Simulation summary

an La_Hf–V_O pair at the 180° domain wall lying in the (010) plane of the polar o-phase (Pca2₁) of Hf<sub>0.5</sub>Zr<sub>0.5</sub>O<sub>2</sub> (locally Pbca wall with reversed tetragonal distortion and in-register polar layers, layered cation order alternating along c, q = +1, defect at (0, 0, 0) and (0.25, -0.25, 0.25) of the non-polar parent cell, 3-coordinated O site, 53 Å² of wall per defect) was studied in PBEsol on r2SCAN+rVV10 geometries (remark: not checked against measurements; the defect's form is only metastable; a lower form, in which an atom hops or much of the host moves, isn't counted; uncorrected for its images' field, which can attract the wall), where its E<sub>bind</sub> (defect–wall, positive when attractive) equals 0.066 eV.
Within r2SCAN on r2SCAN+rVV10 geometries, Mn substituting for Al at the 180° domain wall on (11-20) in wurtzite AlN (defect in the -1 charge state, armchair inversion domain wall, 1 defect/107 Å² of wall) (remark: not checked against measurements; uncorrected for its images' field, which can attract the wall) is found to have an E<sub>bind</sub> (defect–wall, positive when attractive) of 0.020 eV and an abs(E<sub>domain</sub> 1 − E<sub>domain</sub> 2) of the defect of 0.000 eV.